{"compound": "O vacancy with 2 La in place of 2 Hf beside it near the interface of monoclinic HfO2(001) on amorphous SiO2", "system": "distance to interface 1 = 0.7 Å, in m-HfO2", "method": "DFT-HSE06", "remark": "one site in one model; one charge is only metastable; this method missed its lab check", "transition level above valence band of monoclinic HfO2 (-2/-3) [eV]": 5.91}